Relaxed structures from a DFT study of WF6 adsorbed on Ge(111), with one H on each top Ge atom

They can include metastable forms and reference structures, such as a clean host or a free molecule. Learned potentials proposed many of the starting structures, and made any amorphous part.

A slab (F6Ge54H18W), relaxed in r2SCAN+rVV10 with the first 27 atoms held:
79
Lattice="11.9997 0 0 -5.9999 10.3921 0 0 0 31" pbc="T T F"
H 0 0 5
H 4 0 5
H 8 0 5
H -2 3.464 5
H 2 3.464 5
H 6 3.464 5
H -4 6.928 5
H 0 6.928 5
H 4 6.928 5
Ge 0 0 6.541
Ge 4 0 6.541
Ge 8 0 6.541
Ge -2 3.464 6.541
Ge 2 3.464 6.541
Ge 6 3.464 6.541
Ge -4 6.928 6.541
Ge 0 6.928 6.541
Ge 4 6.928 6.541
Ge 0 2.309 7.358
Ge 4 2.309 7.358
Ge 8 2.309 7.358
Ge -2 5.773 7.358
Ge 2 5.773 7.358
Ge 6 5.773 7.358
Ge -4 9.237 7.358
Ge 0 9.237 7.358
Ge 4 9.237 7.358
Ge 0.002 2.307 9.791
Ge 4.004 2.308 9.793
Ge 8.006 2.307 9.792
Ge -1.996 5.776 9.796
Ge 2.004 5.771 9.793
Ge 6.004 5.771 9.793
Ge -3.993 9.233 9.796
Ge 0.001 9.234 9.796
Ge 4.004 9.236 9.792
Ge 2.002 1.153 10.607
Ge 6.006 1.153 10.608
Ge 10.004 1.152 10.616
Ge 0.003 4.615 10.608
Ge 4.004 4.617 10.613
Ge 8.005 4.616 10.609
Ge -1.996 8.081 10.637
Ge 2.005 8.082 10.61
Ge 6.004 8.082 10.611
Ge 2.004 1.153 13.043
Ge 6.009 1.153 13.044
Ge 0.006 4.613 13.045
Ge 8.008 4.614 13.046
Ge 2.008 8.08 13.047
Ge 6.006 8.08 13.048
Ge 10.007 1.151 13.056
Ge 4.007 4.615 13.052
Ge -1.992 8.081 13.09
Ge 4.007 0.014 13.835
Ge -1.992 3.462 13.835
Ge 2.006 3.459 13.83
Ge 6.009 3.46 13.831
Ge 0.02 6.916 13.838
Ge 4.008 6.926 13.832
Ge 7.996 6.917 13.839
Ge -5.99 10.388 13.835
Ge 2.005 10.388 13.836
H 4.009 0.083 15.369
H -1.99 3.467 15.376
H 2.005 3.456 15.371
H 6.014 3.456 15.372
H 0.072 6.88 15.373
H 4.01 6.926 15.373
H 7.951 6.883 15.375
H -5.982 10.385 15.376
H 2.003 10.385 15.376
F -3.283 8.862 17.004
F -0.671 8.862 16.984
F -1.976 6.608 17.081
W -1.969 8.153 18.094
F -1.962 9.704 19.086
F -3.265 7.443 19.192
F -0.653 7.439 19.168

A slab (F6Ge54H18W), relaxed in r2SCAN+rVV10 with the first 27 atoms held:
79
Lattice="11.9997 0 0 -5.9999 10.3921 0 0 0 31" pbc="T T F"
H 0 0 5
H 4 0 5
H 8 0 5
H -2 3.464 5
H 2 3.464 5
H 6 3.464 5
H -4 6.928 5
H 0 6.928 5
H 4 6.928 5
Ge 0 0 6.541
Ge 4 0 6.541
Ge 8 0 6.541
Ge -2 3.464 6.541
Ge 2 3.464 6.541
Ge 6 3.464 6.541
Ge -4 6.928 6.541
Ge 0 6.928 6.541
Ge 4 6.928 6.541
Ge 0 2.309 7.358
Ge 4 2.309 7.358
Ge 8 2.309 7.358
Ge -2 5.773 7.358
Ge 2 5.773 7.358
Ge 6 5.773 7.358
Ge -4 9.237 7.358
Ge 0 9.237 7.358
Ge 4 9.237 7.358
Ge 0.002 2.31 9.795
Ge 4.005 2.31 9.795
Ge 8.003 2.307 9.794
Ge -1.994 5.768 9.795
Ge 2.003 5.771 9.799
Ge 6.001 5.768 9.795
Ge -3.996 9.235 9.783
Ge 0.007 9.235 9.794
Ge 4 9.235 9.794
Ge 2.003 1.15 10.598
Ge 6.003 1.152 10.615
Ge 10.003 1.152 10.615
Ge 0.006 4.617 10.63
Ge 4.001 4.617 10.63
Ge 8.003 4.616 10.615
Ge -1.999 8.081 10.598
Ge 2.003 8.078 10.628
Ge 6.006 8.082 10.595
Ge 2.005 1.146 13.028
Ge -1.999 8.081 13.029
Ge 6.01 8.081 13.024
Ge 6.006 1.151 13.055
Ge 10.006 1.15 13.054
Ge 0.008 4.616 13.077
Ge 4.004 4.615 13.078
Ge 8.005 4.615 13.055
Ge 2.004 8.077 13.074
Ge 2.006 3.438 13.842
Ge -1.996 3.458 13.842
Ge 6.009 3.458 13.845
Ge -3.995 6.929 13.822
Ge -0.013 6.935 13.841
Ge 4.024 6.935 13.834
Ge -5.989 10.384 13.822
Ge -1.999 10.385 13.823
Ge 2.007 10.39 13.844
H 8.01 0.005 15.384
H 2.007 3.342 15.376
H 6.02 3.453 15.386
H 9.996 3.451 15.383
H -3.996 6.942 15.363
H -0.091 6.98 15.376
H 4.116 6.991 15.366
H -5.976 10.374 15.363
H -2.008 10.378 15.364
F 1.981 5.757 16.26
F 4.126 5.419 17.688
F 2.813 7.681 17.8
W 2.388 5.905 18.065
F 1.955 4.128 18.293
F 0.641 6.382 18.403
F 2.799 6.058 19.853
